DFT results

Formula	Case	Theory	Remark	Free-surface segregation energy from a substitutional site in bulk NiSi (negative if bound) (solute on the NiSi fracture surface) [eV]
Cu in place of Si at the Pnma-NiSi(010)/TaN(0001) coincidence interface, the latter Ta-terminated and WC-type	interfacial solute density of one atom per 1.42 nm², 5:19 surface cells in coincidence at 7.4°, TaN side strained by 3.5% and -3%	r²SCAN	not checked against measurements; an idealized interface, with no sites tried inside the TaN; the host has moments that may be an artifact; the conductor would break within itself first	-1.26